Computed values

Si3H8 adsorbed on Si-terminated TaSi2(10-12) precovered with 11.8 Si per nm², 1.53 nm² cell | rev-vdW-DF2 | Si–H bond distance in the adsorbate 1.50 Å | max. Si-Si bond length (adsorbate) 2.36 Å
Mo(110) with one threefold-site O atom per two top-layer Mo atoms (2×1 periodicity), Cl atom (bonded to 3 Mo of the surface) of reacted WCl5 (split into Cl4W (on Mo and O) and Cl (on Mo)), adsorbed at an areal density of 0.89/nm² | r²SCAN on r²SCAN+rVV10 geometries (remark: other products may be lower) | Bader effective charge of chlorine in the ground state -0.53 e | final-state Bader charge of Cl, including the core-hole charge -0.03 e | change in adsorbate Bader electron population from the ground state to the core-hole state (overestimates electron transfer) 0.56
HfZrO4 (space group Pc), Sb on Hf's site, net spin 0 μB at charge +1 and 1 μB at charge 0 | HSE06 + one-dimensional multiphonon theory (remark: one charge is never the lowest (negative U); from an extrapolated curve; other routes probably dominate; such values missed their lab check badly, and real capture can be far faster) | direct non-radiative multiphonon capture cross-section for electrons at 300 K, defect initially in charge state +1 9.5e-15 cm² | direct non-radiative multiphonon capture cross-section for electrons at 150 K, defect initially in charge state +1 1.5e-14 cm² | direct non-radiative multiphonon capture cross-section for electrons at 450 K, defect initially in charge state +1 7.9e-15 cm² | direct multiphonon electron capture coefficient at 300 K for the defect in charge state +1 8.3e-08 cm³/s | Eσ for electron capture near 300 K, initial charge state q = +1 -0.01 eV
amorphous In-Ga-Zn oxide (In:Ga:Zn = 3:2:1), Ga atom (bonded to 4 O; 3.12 Å from the defect) at interstitial H (charge -1; as H on metal; nearest metals Zn at 1.7 Å, Zn at 1.8 Å, Ga at 3.1 Å, Zn at 3.1 Å and Ga at 3.2 Å) | r²SCAN (remark: such values missed their lab check; a learned potential made the glass; usually not the lowest form at this charge; the sign means little, as η is near 1) | C_Q(⁷¹Ga) -15.8 MHz | asymmetry parameter of the nuclear quadrupole interaction 0.98
clean anatase (101) face of TiO2, reaction SiH3(NiPr2) → SiH3* + NiPr2* (dissociative adsorption), 1.16 nm² surface cell | r²SCAN+rVV10 (remark: this method missed its lab check on barriers) | ΔE‡ relative to the adsorbed reactants 0.61 eV | ΔE‡ relative to separated reactants -0.29 eV | reverse activation energy 0.76 eV | largest energy rise from any state to any later state along the reaction coordinate 0.61 eV
an intermediate of the gas-phase oxidative addition Rh(EtCp) + SiH2Cl2 → RhH(SiHCl2)(EtCp), triplet, with both the old and the new bonds | PBE0-D3(BJ)//ωB97X-D3(BJ) (remark: not checked against measurements) | enthalpy at 298 K with respect to the infinitely separated reactants -146.4 kJ mol⁻¹
a-Ga-Zn-O (cation ratio Ga:Zn = 1:1), O atom (bonded to 1 Ga and 2 Zn; 3.34 Å from the defect) at interstitial H (charge -1; as H on metal; nearest metals Ga at 1.5 Å, Zn at 2.8 Å, Zn at 2.9 Å, Ga at 3.1 Å and Ga at 3.2 Å) | HSE06 on r²SCAN geometries (remark: such values missed their lab check; a learned potential made the glass; usually not the lowest form at this charge; the sign means little, as η is near 1) | nuclear quadrupole coupling constant C_Q of ¹⁷O 4.06 MHz
a-In-Ga-O (cation ratio In:Ga = 1:5), Ga atom (bonded to 5 O; 3.66 Å from the defect) at interstitial H (charge -1; as H on metal; nearest metals Ga at 1.5 Å, Ga at 3.0 Å, Ga at 3.0 Å, Ga at 3.2 Å and Ga at 3.3 Å) | r²SCAN (remark: not checked against measurements; a learned potential made the glass; usually not the lowest form at this charge; without the cell's charged background, about 0.2 eV higher per unit of positive charge; with the core hole its sign may differ) | Ga 1s binding energy shift in the initial-state approximation, relative to the Ga mean in the pristine film 0.05 eV | ΔEB(Ga 1s, initial state) with respect to the same site in the defect-free cell -0.11 eV
the aqueous cleavage of the Si-C bond of SiF3-C2H5 (a cluster model of a low-k film, as made or after a plasma) by water, 3 further explicit waters, in pure water, associative path | ωB97M-V/SMD//B3LYP-D4 (remark: this method missed its lab check) | Gibbs free energy barrier at 25 °C (largest rise from the reactants or any preceding minimum) 148.3 kJ mol⁻¹ | log10 of the per-bond transition state theory rate in s⁻¹ at 25 °C in pure H2O -13.2
the reaction Al(Me-amd)(C2H5)* → Al(Me-amd)* + C2H5* on Al/Cu-terminated η2-CuAl(001) (axes b < c < a), Me-amd: N,N'-dimethylacetamidinate | harmonic transition-state theory on RPBE//rev-vdW-DF2 (remark: a much lower path may exist) | log10 of the forward rate coefficient in s⁻¹ at 200 °C 4.7 | log10 of the forward rate coefficient in s⁻¹ at 300 °C 6.2 | log10 of the forward rate coefficient in s⁻¹ at 400 °C 7.3 | log10 of the reverse rate constant in s⁻¹ at 300 °C, per site at unit coverages 13.1
5 Nb atoms clustered on an α-cristobalite SiO2(101) surface having 4.9 single surface hydroxyls (one OH per Si) per nm², before reaction with the surface | r²SCAN+rVV10 (remark: this method missed its lab check; may include a change of the surface itself; rests on an intact structure that is metastable against reacting with the surface; the flat form isn't level) | relative energy of the upright or heaped isomer with respect to the flat-lying isomer -1.78 eV
β-Si3N4(0001) with 6.0 F and 6.0 NH per nm², ligand transfer F* + SiCl2(CH3)2 → Cl* + SiFCl(CH3)2, which hands Cl to a top Si atom (originally bonded to 3 N and 1 F), 1.50 nm² cell | ωB97M-V//r²SCAN+rVV10 (remark: r2SCAN+rVV10 missed its lab check on barriers) | reaction barrier with respect to the adsorbed reactant 2.17 eV | energy of the transition state relative to the isolated reactants 1.72 eV | reverse reaction barrier with the products still adsorbed 2.13 eV | maximum energy climb along the path through desorption, from any state to a later one 2.17 eV
Mo interstitial in a-MgAl2O4, Fermi energy at midgap | r²SCAN+rVV10 on r²SCAN geometries (remark: not checked against measurements; a learned potential made the glass; a higher charge may be more stable) | ground-state charge state 3 e
clean AlAs(110), neutral Si atom on As's site, 1.36 nm² cell | r²SCAN+rVV10 (remark: this method missed its lab check) | segregation energy from the sixth atomic layer to the top atomic layer, negative if favourable -0.51 eV | E_seg(6→3), negative = favourable -0.11 eV | E_seg, 6th → 4th layer (negative if favorable) -0.04 eV
baddeleyite (zirconium oxide), C interstitial defect, total magnetic moment 1 μB for q = +3 and 0 μB for q = +2, metastable configuration at q = +3 | HSE (remark: one charge is never the lowest (negative U); the host also self-traps holes; such energies were too low in their lab check) | vertical absorption energy for exciting a valence band electron to the defect at charge +3 2.56 eV
4H-silicon carbide, H-Si pair (H_i–Si_C), h configuration on the C sublattice, M(q = +1) = 0 μ_B, M(q = 0) = 1 μ_B, with the q = +1 state metastable | r²SCAN (remark: one charge is never the lowest (negative U); such values missed their lab check) | structural relaxation energy of the q = +1 state from the atomic positions of the q = 0 state 0.85 eV
In-Ga-Zn oxide (amorphous, 4:1:1 metal atomic ratio), H atom (neighbours Ga at 1.55 Å (which has 4 O); nearest O at 2.47 and 2.57 Å) at interstitial H (charge -1; as H on metal; nearest metals Ga at 1.6 Å, In at 2.8 Å, In at 3.1 Å, In at 3.3 Å and Ga at 3.3 Å) | r²SCAN (remark: such values missed their lab check, which had only other elements; a learned potential made the glass; usually not the lowest form at this charge) | ²H QCC (C_Q) 0.079 MHz | asymmetry parameter of the nuclear quadrupole interaction 0.03
In-Ga-Zn oxide (amorphous, 2:1:1 metal atomic ratio), O atom (bonded to 4 In; 3.83 Å from the defect) at interstitial H (charge -1; as H on metal; nearest metals In at 1.8 Å, In at 2.1 Å, In at 2.8 Å, Ga at 3.1 Å and In at 3.2 Å) | r²SCAN (remark: such values missed their lab check; a learned potential made the glass; usually not the lowest form at this charge) | nuclear quadrupole coupling constant C_Q of ¹⁷O -3.10 MHz | asymmetry parameter of the nuclear quadrupole interaction 0.53
[Y(H3SiO4)(OH)(H2O)6]⁺ cation in water, square antiprismatic, singlet, ligand bound by 1 O, protonated at O ×3; ligand, in any protonation state: silicate | ωB97M-V/SMD//B3LYP-D4 with 12 explicit outer waters | total intrinsic atomic orbital (IAO) charge on the outer waters 0.28 e
bixbyite indium sesquioxide (space group Ia-3, No. 206), Tc dopant on an In site, charge +3, spin 1/2, on the In site with 6 O at a mean 2.19 Å, about C2 symmetry, nucleus: In with 6 O at 2.10 to 2.34 Å, 3.4 Å from the atom with the most spin, mean of 2 alike | HSE (remark: the isotropic part lacks core polarization) | ¹¹⁵In hyperfine A-tensor eigenvalue with the smallest absolute value 87.0 MHz | intermediate-magnitude principal value of the ¹¹⁵In hyperfine tensor 87.7 MHz | largest-magnitude principal value of the ¹¹⁵In hyperfine tensor 104 MHz
reactant complex of the gas-phase ligand exchange Ti(CH3)2CpCl + Al(CH3)3 → Ti(CH3)3Cp + Al(CH3)2Cl, singlet spin state | PW6B95-D3(BJ)//ωB97X-D3(BJ) (remark: not checked against measurements) | enthalpy at 298 K with respect to the infinitely separated reactants -45.0 kJ mol⁻¹
monoclinic HfO2 (space group P21/c), Ba on Hf's site next to Ta on Hf's site, net spin 0 μB at charge +1 and 1 μB at charge 0 | HISS (remark: a lower electronic state was found; one charge is never the lowest (negative U); the carrier changes its orbital on the way; such barriers missed their lab check, and real ones can be far lower) | ΔEb for e⁻ capture (Marcus), initial charge state +1 0.06 eV
single adsorbed tungsten atom on (110)-oriented copper strained 3% in biaxial tension | GGA-PBEsol (remark: not checked against measurements; the adatom is metastable, as it's lower once it enters or rearranges the surface; functionals disagree on its spin) | second-lowest directional hopping barrier for surface diffusion 1.965 eV | Ea for exchange with a surface atom 0.125 eV
adsorbed Si3H8 → adsorbed SiH3SiH2SiH2 + adsorbed H on Co/Si-terminated CoSi(100) bearing 2.6 acac ligands per nm², 1.56 nm² cell, acac: acetylacetonate | RPBE//rev-vdW-DF2 (remark: not checked against measurements; an adsorbate has partly split; it may split as it lands) | reaction energy for separately adsorbed reactants and products 0.45 eV
rhombohedral lanthanum aluminum oxide, vacancy-N pair (Va_O–N_O), ground-state configuration in each charge state | r²SCAN (remark: rough, as the host's stress is far from linear; not checked against measurements) | lowest principal value of the force dipole tensor at defect charge q = +1, Fermi level at the top of the valence band (positive when it dilates the crystal) -3.0 eV | middle of the three eigenvalues of the elastic dipole P, charge state q = +1, Fermi level pinned at the VBM, P > 0 for expansion 3.7 eV | maximum principal elastic dipole, charge +1, EF − E_VBM = 0 (positive for expansion) 4.9 eV
gaseous PBr2, name: phosphorus dibromide | binary-encounter-Bethe (BEB) theory on G0W0 levels//ωB97X-D3(BJ) (remark: not checked against measurements) | total cross section for ionization by electron impact at 70 eV 12.2 Å² | total cross section for ionization by electron impact at 100 eV 11.3 Å² | total cross section for ionization by electron impact at 200 eV 8.31 Å² | total cross section for ionization by electron impact at 500 eV 4.60 Å² | total cross section for ionization by electron impact at 1000 eV 2.72 Å²
Au(111) with no preadsorbed species, band of the symmetric C-H stretch of CH3 bonded to N (2 modes per cell) at the reacting site after the step SiMe3(NMe2) → SiMe3* + NMe2*, 1.2 nm² supercell | r²SCAN+rVV10 (remark: the real surface's full reconstruction is left out; the product may have lower forms) | average bond length for the stretching mode 1.099 Å | Cartesian IFC between the bonded atoms in the bond direction 27.7 eV/Å²
zirconium disilicide (space group Cmcm, No. 63), interstitial He diffusion | RPBE on rescaled r²SCAN geometries (remark: not checked against measurements; reaching this path from the most stable site may cost more) | migration energy Em along [001] excluding zero-point energy 1.23 eV | activation energy for migration parallel to [001] including r2SCAN zero-point energy 1.19 eV
tetragonal strontium titanium oxide (space group I4/mcm, No. 140), Ni dopant on a Ti site, total magnetic moment 1 μB for q = -1 and 2 μB for q = -2 | HSE (remark: one charge is never the lowest (negative U); a lower electronic state was found; depends on the cell's size; may include a distortion of the host itself; such values missed their lab check) | free-to-bound emission linewidth at 0 K (electron capture in charge state -1) 0.61 eV
reaction Si(OH)3-OSi(CH3)3 + HF2⁻ (aqueous Si–O cleavage, cluster model for silylated oxides or low-k films), explicit solvation by 3 further H2O, 1 mol dm⁻³ etchant, by an associative mechanism | r²SCAN-D4/SMD//B3LYP-D4 (remark: this method missed its lab check) | Gibbs free energy barrier at 25 °C (largest rise from the reactants or any preceding minimum) 86.5 kJ mol⁻¹ | log10 of the per-bond transition state theory rate in s⁻¹ at 25 °C in 1 M etchant -2.4
amorphous InGaZnO4 (cooled at 3 K/ps), O atom (neighbours Zn at 1.90 Å (which has 5 O), Zn at 2.00 Å (4 O), In at 2.13 Å (5 O); 2.42 Å from the defect) at an O vacancy with one H 2.4 Å away (charge -1; as H on metal; the missing O was bonded to 2 Ga and 1 Zn; the metals nearest to the vacant site are Zn at 1.4 Å, Ga at 1.4 Å, Ga at 2.0 Å, Zn at 3.4 Å and Zn at 3.7 Å) | HSE06 ΔSCF on r²SCAN geometries (remark: not checked against measurements; a learned potential made the glass; it may ionize in a larger cell; metals trap two of the electrons, and in HSE06 such forms are almost never as stable as charge +1; without the cell's charged background, about 0.2 eV higher per unit of positive charge) | core-electron binding energy shift ΔCEBE of O 1s from the O mean in the defect-free film -1.24 eV
cluster of 4 Ni atoms on pristine, unpassivated wurtzite ZnO(10-10), before reaction with the surface | r²SCAN+rVV10 (remark: this method missed its lab check; the program warned about an electronic state; the flat form isn't level) | relative energy of the upright or heaped isomer with respect to the flat-lying isomer 0.14 eV